Computed values

A C atom (in C5MoO5; bonded to O and Mo; C-O 1.15 Å, C-Mo 2.04 Å; one of 4 alike) of the adsorbed product of the step Mo(CO)6 → Mo(CO)5* + CO on OH-terminated α-cristobalite SiO$_{2}$(101) bearing 4.9 single Si–OH groups per square nanometer (adsorbate coverage of 0.61 per nm²) was studied in r2SCAN on r2SCAN+rVV10 geometries (remark: the product may have lower forms), where its ground-state partial charge on C from Bader analysis equals 0.87 e, its Bader charge of C with the core hole (hole charge included) equals 0.33 e and its change in adsorbate Bader electron population from the ground state to the core-hole state (overestimates electron transfer) equals 0.08.